perovskite-type RbNbO3 in Amm2, neutral O vacancy (next to 1 Nb), 30-atom cell, from the pure elements by MACE-MPA-0 (machine-learned potential) → defect formation energy 4.37 eV
GeSi3O8 in P2/m, #10, neutral silicon vacancy defect (site 1 of 2), supercell size: 48 atoms, reference: pure elements by MACE-MPA-0 (machine-learned potential) → defect formation energy 13.24 eV
Ga3P2As in P-4m2, #115, neutral gallium vacancy defect (site 3 of 4), supercell size: 24 atoms, reference: pure elements by PET-OMat-S (machine-learned potential) → defect formation energy 4.11 eV
SnMg14Sb in Amm2, #38, neutral tin on the magnesium site (site 1 of 7), supercell size: 32 atoms, reference: pure elements by DFT (LDA) (remark: doubtful: it includes the strain energy of another functional's geometry) → defect formation energy -0.37 eV
GeSi2O6 in C2, #5, neutral germanium vacancy defect, supercell size: 36 atoms, reference: pure elements by WC (remark: doubtful: it includes the strain energy of another functional's geometry) → defect formation energy 12.15 eV
Re7B3 in P63mc, #186, neutral oxygen interstitial defect, 40-atom simulation cell, Re-rich chemical potentials by SevenNet-l3i5 (machine-learned potential) → defect formation energy 1.89 eV
TiSiO4 in F-43m, #216, neutral silicon vacancy defect, supercell size: 24 atoms, reference: pure elements by DFT-PBEsol → defect formation energy 16.76 eV
AlMgB4 in Immm, #71, neutral aluminum vacancy defect, supercell size: 24 atoms, reference: pure elements by revTPSS (remark: doubtful: it includes the strain energy of another functional's geometry) → defect formation energy 2.30 eV
laitakarite (Bi4Se3), neutral bismuth on the selenium site (6-fold site), 28-atom simulation cell, Se-rich chemical potentials by PET-OMat-S+D3(BJ) (machine-learned potential) → defect formation energy 1.71 eV
AlIn5Pt3 in P3m1, #156, neutral aluminum vacancy defect, supercell size: 36 atoms, reference: pure elements by PET-MAD-S 1.6 (machine-learned potential) → defect formation energy 1.85 eV
Sc5GaN6 in P-6m2, #187, neutral scandium vacancy defect (site 2 of 3), supercell size: 36 atoms, reference: pure elements by DFT (r2SCAN) → defect formation energy 10.49 eV
Zr3TiSSe7 in P3m1, #156, neutral selenium vacancy defect (site 1 of 7), supercell size: 36 atoms, reference: pure elements by PET-MAD-S 1.6 (machine-learned potential) (remark: doubtful: it includes the strain energy of another functional's geometry) → defect formation energy 2.80 eV
WSSe in P-3m1, #164, neutral selenium vacancy defect, supercell size: 24 atoms, reference: pure elements by PBE+D3(BJ) → defect formation energy 2.94 eV
GeSi3 in Pm, #6, neutral germanium vacancy defect (site 3 of 3), 24-atom simulation cell, Ge-rich chemical potentials by DFT (r2SCAN) (remark: doubtful: the cells may differ in a second way, such as a distortion that only some of them made, so their differences needn't come from the stated change) → defect formation energy 3.36 eV
Al4GaInN6 in P3m1, #156, neutral aluminum vacancy defect (site 2 of 4), supercell size: 36 atoms, reference: pure elements by PET-OMat-S (machine-learned potential) (remark: doubtful: the cell isn't fully relaxed) → defect formation energy 8.84 eV
Hf2Te3S3, neutral hafnium vacancy defect (7-fold site) in a sheet, in-plane strain ε_xx = ε_yy = +1%, 32 atoms per cell, elemental reference states by DFT (r2SCAN) → defect formation energy 5.08 eV
Sn5Si7 in P1, #1, neutral silicon vacancy defect (site 5 of 7), 24-atom simulation cell, Sn-rich chemical potentials by DFT-PBEsol (remark: doubtful) → defect formation energy 1.89 eV
rhodochrosite (MnCO3) in R-3c, #167, neutral interstitial oxygen, supercell size: 40 atoms, reference: pure elements by r²SCAN+rVV10 (remark: doubtful: it includes the strain energy of another functional's geometry) → defect formation energy 2.45 eV
Sn2Ti2S7Te in Pm, #6, neutral sulfur vacancy defect (site 7 of 7), supercell size: 24 atoms, reference: pure elements by PBE+D3(BJ) → defect formation energy 1.79 eV
L21 AlRu2Nb, neutral ruthenium on the aluminum site, supercell size: 32 atoms, reference: pure elements by DFT-PBEsol (remark: doubtful: it includes the strain energy of another functional's geometry) → defect formation energy 3.33 eV
TiGeCSi in P3m1, neutral Ge interstitial, 36-atom cell, from the pure elements by PET-MAD-S 1.6 (machine-learned potential) → defect formation energy 1.48 eV
Au4Th3 in R-3, #148, neutral gold vacancy defect (site 3 of 3), 28-atom simulation cell, Au-rich chemical potentials by DFT (r2SCAN) → defect formation energy 2.06 eV
Al6GaAs7 in Cm, #8, neutral arsenic vacancy defect (site 3 of 7), supercell size: 42 atoms, reference: pure elements by DFT (r2SCAN) (remark: doubtful: it includes the strain energy of another functional's geometry) → defect formation energy 4.03 eV
zinc-blende ScN in F-43m, neutral Li interstitial, 32-atom cell, N-rich by PET-OMat-S (machine-learned potential) → defect formation energy -0.58 eV
Al3GaN4 in P3m1, #156, neutral aluminum vacancy defect (site 3 of 3), supercell size: 32 atoms, reference: pure elements by PET-OMat-S (machine-learned potential) → defect formation energy 8.76 eV
GeSi4 in C2, #5, neutral germanium vacancy defect, 30-atom simulation cell, Ge-rich chemical potentials by DFT-PBEsol → defect formation energy 3.59 eV
Pt3NaB in P6/mmm, #191, neutral boron vacancy defect, supercell size: 30 atoms, reference: pure elements by WC (remark: doubtful: it includes the strain energy of another functional's geometry) → defect formation energy 2.03 eV
Ni4AlLiSe8 in I-4m2, #119, neutral selenium vacancy defect (next to 1 Al and 3 Ni), supercell size: 28 atoms, reference: pure elements by AM05 (remark: doubtful: it includes the strain energy of another functional's geometry) → defect formation energy 1.70 eV
BN in Fmm2, #42, neutral nitrogen vacancy defect, 24-atom simulation cell, B-rich chemical potentials by rev-vdW-DF2 → defect formation energy 5.16 eV
NiPS3 in C2/m, #12, neutral sulfur vacancy defect (site 1 of 2), supercell size: 30 atoms, reference: pure elements by DFT (LDA) (remark: doubtful: it includes the strain energy of another functional's geometry) → defect formation energy 1.34 eV
CdAg2Mg in Fm-3m, #225, neutral cadmium on the silver site, supercell size: 32 atoms, reference: pure elements by DFT-PBEsol → defect formation energy 0.21 eV
ReIrLi2O6 in R3, #146, neutral iridium on the lithium site (site 1 of 2), supercell size: 40 atoms, reference: pure elements by RPBE (remark: doubtful: it includes the strain energy of another functional's geometry) → defect formation energy 5.77 eV